First-principles data

The Cd_Ga-Cd_Ga associate in α-GaN (net spin 3 μB at charge +1 and 2 μB at charge 0) was studied in HISS (remark: the spin is unsure), where its mass-weighted structural difference ΔQ = (Σ mi ΔR_i²)^½ between charge states +1 and 0 equals 1.82 amu^½ Å and its largest atom displacement on changing charge state, +1/0 equals 0.11 angstrom. an unsupported (111) nanosheet comprising 6 cationic layers of m-Hf0.5Zr0.5O2 (P21/c) (Hf and Zr in alternate planes, bare, doped with 2 La for Hf and 1 O vacancy per 49 Å² cell, dopants in the second cation layer) was studied in one-shot HSE06 on r²SCAN+rVV10 orbitals and geometries (remark: the same calculation in r2SCAN+rVV10 missed its lab check), where its E_seg(La) relative to mid-slab sites (negative if the segregated site is preferred) equals -0.753 eV per La. Within HSE06-D3(BJ)//r²SCAN+rVV10 with a ωB97M-V cluster correction, the reaction O-GaEt2* + N2H4 → O-GaEt(NHNH2)* + C2H6 (co-reactant's ligand exchange; following O-H* + GaEt3 → O-GaEt2* + C2H6; the grafted Ga is bonded to one O and one OH of the surface) on α-cristobalite SiO2(101) with a single-silanol density of 4.9 nm⁻² (1.63 nm² cell) (remark: not checked against measurements) is found to have a net energy change from isolated reactants to isolated products of -0.50 eV, a ΔE (separated reactants → adsorbed products, before desorption) of -0.78 eV and a volatile by-product desorption energy of 0.28 eV. Within r²SCAN+rVV10//rev-vdW-DF2, the surface reaction Si2Cl6(ads) → 2 SiCl3(ads) on Si-terminated NbSi2(10-12) with 6.5 CH3 per nm² coadsorbed (1.53 nm² cell) (remark: the same calculation in rev-vdW-DF2 missed its lab check on clean surfaces' barriers; the surface itself rearranges; the layer rearranges into a higher form than its reference, and a lower one may exist; may include a further rebuilding of the surface; further bonds break past the saddle) is found to have a barrier height from the adsorbed reactant to the transition state of 2.17 eV.